First-principles data

With HSE06@PBE, we obtain for PdCs2C2 (space group P-3m1) a computed band gap of 2.67 eV.